Simulation summary

DFT-r2SCAN gives SmFe2Ge2 (I4/mmm, no. 139) an average volume per atom of 17 Å³ per atom.

perturbation theory (r2SCAN) predicts that Sr3Ga2O6 (I4/mmm, no. 139) has a high-frequency dielectric constant ε∞ used in the AMSET calculation of 3.8.

DFT-r2SCAN gives Na2Ga2Ge (Cmcm) a bulk modulus K of 33 GPa.

DFT-r2SCAN gives LiCa4In3 (R-3m, no. 166) an intrinsic resistivity at 300 K of 39 μΩ·cm.

DFT-r2SCAN gives ZnAlBS4 (I-4, no. 82) a bulk modulus K of 69 GPa.

Boltzmann equation in r2SCAN predicts that NaGaTe2 (I4/mcm, no. 140) has an average phonon broadening relative to mode frequency at room temperature from the BTE with the r2SCAN functional of 10.00 %.

the Wannier-Mott model (on r2SCAN's masses and permittivity) gives chalcopyrite silver thiogallate (I-42d, no. 122) (remark: by the Wannier-Mott model) a calculated exciton binding energy included in the optical gap of 0.05 eV.

DFT-r2SCAN predicts that Pr3AsSe2 (Immm, no. 71) has a formation energy from the elements of -2.1 eV atom⁻¹.

phonons at Γ and the response to a field (r2SCAN) predicts that Cu2TeSe3 (Cc) has a static relative permittivity supplied to AMSET of 18.8 and an effective polar optical phonon energy ħω_po of 13 meV.

Boltzmann equation in r2SCAN predicts that PbTi2O6 (C2/m, no. 12) has a relative coherence contribution to the lattice thermal conductivity at room temperature (BTE, r2SCAN) of 8.79 %, a κph anisotropy ratio (max/min, 300 K, r2SCAN-BTE) of 1.50, a lattice thermal conductivity along the least conductive direction at room temperature (r2SCAN) of 4.77 W/m·K, an average phonon broadening relative to mode frequency at room temperature from the BTE with the r2SCAN functional of 3.07 % and an average κL at room temperature (BTE, r2SCAN) of 5.71 W/m·K.

DFT-r2SCAN predicts that ZnSb4O9 (P2/c) has a Debye sound velocity of 2.89 km s⁻¹, a fastest elastic wave speed in any crystal direction of 6.17 km s⁻¹, a minimum acoustic velocity v_min over all propagation directions of 1.64 km s⁻¹, a longitudinal acoustic impedance of the polycrystalline aggregate of 30.9 MRayl and an amorphous limit of the lattice thermal conductivity at room temperature from the Cahill model of 0.91 W/m·K.

DFT-r2SCAN predicts that the (100) thorium monoselenide surface (Fm-3m, no. 225) has a surface energy σ of 0.8 J m-2.

r2SCANh gives Ti3SnO8 (P2, no. 3) a calculated electronic band gap of 3.8 eV.

phonons at Γ and the response to a field (r2SCAN+rVV10) gives Rb2CuTaTe4 (Fddd) (temperature: 600, bands: hse06, carriers: electrons, doping: 19) a static relative permittivity supplied to AMSET of 8.1 and an effective polar optical phonon energy ħω_po of 10 meV.

DFT-r2SCAN predicts that the (105) Ba2MnCd2As2O2 surface (I4/mmm, no. 139) has a surface energy σ of 0.5 J m-2.

r2SCAN, from the Fermi surface predicts that Li6Hg3In (P21/m) has a ⟨ħω_p⟩ of 4.83 eV.

DFT-r2SCAN gives Sr2ZnSbP (Cmc21, no. 36) (remark: without LO-TO splitting) a highest phonon wavenumber at q = 0 (without LO–TO splitting) of 311 cm^-1.

r2SCAN+U predicts that NiSb2O4 (P42/mbc, no. 135) (remark: without scattering by spins) has a r2SCAN+U phonon thermal conductivity in the a direction at room temperature from Boltzmann transport theory of 2.87 W/m·K, a b-axis lattice thermal conductivity κl at room temperature from Boltzmann transport theory at the r²SCAN+U level of 2.87 W/m·K, a c-axis lattice thermal conductivity at room temperature from the Boltzmann transport equation with r2SCAN+U of 4.12 W/m·K, a largest principal value of the r2SCAN+U BTE lattice thermal conductivity tensor at room temperature of 4.12 W/m·K and an average lattice thermal conductivity of the isotopically pure crystal at room temperature (BTE, r2SCAN+U) of 3.32 W/m·K.

DFT-r2SCAN predicts that L21 Rh2MnGe has a formation energy from the elements of -0.6 eV atom⁻¹.

r2SCAN+U predicts that Ca2Co3O8 (P-1, no. 2) has an elastic shear modulus of 61 GPa and a Young's modulus E of 160 GPa.

r2SCAN+rVV10 gives the (21-31) surface of Ta8Ru (R-3) a workfunction of 3.9 eV.

BSE on r2SCAN predicts that simmonsite Na2LiAlF6 has a F K-edge linear dichroism of 0.60 Mb and a Bethe-Salpeter exciton binding energy Eb of the first F 1s absorption peak of 0.7 eV.

DFT-r2SCAN predicts that Cu3GeS4 (I-42m, no. 121) has a bulk modulus K of 87 GPa.

DFT-r2SCAN gives K2CuP (Cmcm, no. 63) a bulk modulus K of 26 GPa.

DFT-r2SCAN gives tetragonal PTO a calculated electronic band gap of 2.1 eV.

r2SCAN+rVV10 gives InSbSe (C2/m, no. 12) a formation energy from the elements of -0.3 eV atom⁻¹.

DFT-r2SCAN predicts that Ho3OsO7 (C2221, no. 20) (remark: 4f moments left out) has a total magnetic moment per atom of 0.0 μB/atom.

r2SCAN+U gives Sr3Fe2O5 (Immm) a total magnetic moment per atom of 0.0 μB/atom.

r2SCAN+rVV10 gives Tl2TiO3 (Pnma, no. 62) a total magnetic moment per atom of 0.0 μB/atom.

DFT-r2SCAN gives the (11-22) GdFe4B surface (P6/mmm, no. 191) a workfunction of 3.7 eV.

DFT-r2SCAN predicts that β-rubidium oxalate has a total magnetic moment per atom of 0.0 μB/atom.

DFT-r2SCAN predicts that langasite-type SNGS has a bulk modulus K of 104 GPa.